DFT results

Within evGW0@r²SCAN, TaLiS3 (Pnma) (+3% biaxial strain in the (010) plane, other dimensions held) is found to have a calculated Eg^dir of 2.159 eV.
Within DFT (PBEsol), MgSr4Se5 (I4/mmm) is found to have an average volume per atom of 28.2 Å^3/atom.
CuCo2Hf4 (R-3m) was studied in MACE-MPA-0 (machine-learned potential), where its VRH shear modulus G equals 42.03 GPa, its E_VRH equals 113.1 GPa, its C11 equals 171.5 GPa, its C12 equals 107.1 GPa, its C13 equals 91.70 GPa and its C33 equals 175.8 GPa.
Within r²SCAN+D3(BJ), HfZr2NbTe8 (P2/m) is found to have an average volume per atom of 29.6 Å^3/atom.
AlSiO3 (P-31m) (-1% uniaxial strain along [1-100]) was studied in HSE06+BSE (remark: doubtful: the reference from which the result counts may be unsound), where its ground-state direct-exciton binding energy equals 1.336 eV.
Within DFT (r2SCAN), Sn5Se5S (Cm) is found to have an average volume per atom of 27.2 Å^3/atom.
Within r²SCAN+D3(BJ), LaF2I (R-3m) (-3% biaxial strain in the (0001) plane) is found to have a lattice parameter a of 4.081 Å, a lattice parameter c of 35.06 Å, a ρ_calc of 5.984 g/cm3, a mean distance to the closest neighbouring atom of 2.625 Å, a shortest bond length from La to its first coordination sphere of 2.364 Å and a d_max from La to its first coordination shell of 2.610 Å.
Within PBEsol+DMFT, manganese tetraboride (Immm) (+3% shear strain between [001] and [100]) is found to have a largest long-lived d-shell local moment in the paramagnetic state of 0.458 μ_B, a maximum short-time (τ = 0) d-shell moment of 1.800 μ_B and a quasiparticle mass renormalization of 2.016.
Within DFT (PBEsol), In4Pd5Ni (C2/m) is found to have a wavenumber of the lowest-lying optical phonon at the Brillouin zone centre (negative if imaginary) of 24.20 cm^-1.
NiMnFe2 (Fm-3m) was studied in SevenNet-l3i5 (machine-learned potential), where its wavenumber of the lowest-lying optical phonon at the Brillouin zone centre (negative if imaginary) equals 188.6 cm^-1.
Within DFT (r2SCAN), C6H12N2O4 (P-1) (at 2 GPa) is found to have a calculated Eg^dir of 3.538 eV.
Within LMBJ, cesium tetrachloromanganate(II) (I4/mmm) (remark: not the ground state; doubtful) is found to have a conduction-band effective mass of 1.65 m_0.
CrTa11 (Cmmm) was studied in MACE-MPA-0 (machine-learned potential) (remark: without LO-TO splitting), where its highest phonon wavenumber at q = 0 (without LO–TO splitting) equals 187 cm^-1.
Within DFT (r2SCAN), Al2Co2Y (I4/mmm) is found to have an average volume per atom of 15.8 Å^3/atom.
Within SCAN, Zr2I4BrCl (Pm) (remark: doubtful: it includes the strain energy of another functional's geometry) is found to have an E_f of -1.48 eV per atom.
Cs2InH4F (P4/mmm) was studied in mTASK, where its calculated Eg^dir equals 4.769 eV.
Sn3V2SSe9 (P3m1) (on the lattice of Ta2Sn3SSe9) was studied in PBEsol+DMFT, where its largest long-lived d-shell local moment in the paramagnetic state equals 1.106 μ_B, its maximum short-time (τ = 0) d-shell moment equals 2.021 μ_B and its quasiparticle mass renormalization equals 2.041.
Within SCAN+rVV10, PN2Br5 (P1) is found to have an E_f of -0.40 eV per atom.
Within DFT (PBEsol), ZrCaSeO6 (P312) (+0.8% biaxial strain in the (11-20) plane) (remark: doubtful) is found to have a hole effective mass (harmonic mean over directions) of 5.849 m_0.
CsIBr6 (R-3) was studied in MS1 (remark: doubtful), where its conduction-band effective mass equals 1.04 m_0.
Within DFT (PBEsol), ferroelectric orthorhombic zirconium dioxide (+3% biaxial strain in the (010) plane, other dimensions held) (remark: doubtful) is found to have a conduction-band effective mass of 1.37 m_0.
NbAu2Co (P4/mmm) (on the lattice of NbIr2Co) was studied in DFT (r2SCAN), where its DOS within ~0.2 eV of EF equals 0.989 states/eV per atom, its mean Fermi velocity ⟨vF⟩ equals 2.811 10⁵ m/s, its DOS spin polarization near EF equals 51.86 % and its maximum spin magnetic moment on a single atom equals 1.689 μ_B.
InZr4MgC2 (P-6m2) was studied in hybrid DFT (HSE06) (remark: doubtful: it includes the strain energy of another functional's geometry), where its E_f equals -0.72 eV per atom.
InCd2AgSe4 (I-42m) was studied in DFT (PBEsol), where its lattice parameter a equals 6.084 Å, its lattice parameter c equals 12.02 Å, its ρ_calc equals 5.699 g/cm3 and its mean distance to the closest neighbouring atom equals 2.614 Å.
VNb2N3 (R32) was studied in DFT (r2SCAN), where its average volume per atom equals 10.2 Å^3/atom.
SrBaSbCl (R3m) was studied in DFT (r2SCAN), where its bulk elastic modulus equals 23 GPa.
As5P3 (P1) (P1 order with 58% unlike pairs) was studied in vdW-DF-cx (remark: doubtful: it includes the strain energy of another functional's geometry), where its energy difference ΔE with respect to the P1 arrangement having 75% dissimilar-atom pairs equals -9.022 meV atom⁻¹.
Within DFT (r2SCAN), Ni2Pt7 (P-31m) (no spin) (remark: doubtful: it includes the strain energy of another functional's geometry) is found to have a ΔE relative to the ferromagnetic (FM) start of 307.2 meV per Ni atom.
Within SOGGA, Al8Ni2Rh4RuIr (Imm2) is found to have a DOS within ~0.4 eV of EF of 0.373 states/eV per atom.
CdZn2O3 (Cmc21) was studied in DFT-LDA, where its average volume per atom equals 12.7 Å^3/atom.
Within optB86b-vdW, C8H6N2O2S4 (P-1) (at 1.5 GPa) is found to have a hole effective mass (harmonic mean over directions) of 0.671 m_0.
Within hybrid DFT (HSE06), RuNbN (P4/nmm) is found to have an average volume per atom of 11.8 Å^3/atom.